{"formula": "B1 BaTe (1 1 0)", "case": "9.8 Å film", "observed": "BaTe (cubic, Fm-3m): ionisation energy = 4.8 eV (298 K, photoelectric threshold)", "xc": "PBEsol", "ionization potential [eV]": 4.1}
{"formula": "Ge2Sb2Te5 (0 1 0)", "sg": "Cm", "case": "12.0 Å film", "xc": "PBEsol", "ionization potential [eV]": 4.5}